Simulation summary

HSE06@PBE gives GeBiSbTe4 [Pm] (remark: doubtful: the step to a band edge, which was taken from another method's bands, may not hold here) a computed lowest direct bandgap of 0.486 eV. In the lab, GeBiSbTe4 (trigonal, R-3m) shows a band gap of 0.2 eV.

DFT-PBE gives the (010) surface of monoclinic hafnium(IV) oxide (7.7 Å thick film) an IP of 3.70 eV.

MACE-MPA-0 (machine-learned potential) gives TaNb5O15 [P1] a V/N of 13.5 Å3/atom.

SCAN predicts that ZrHfS4 [I-4m2] (remark: doubtful: it includes the strain energy of another functional's geometry) has a formation energy per atom of -1.69 eV per atom.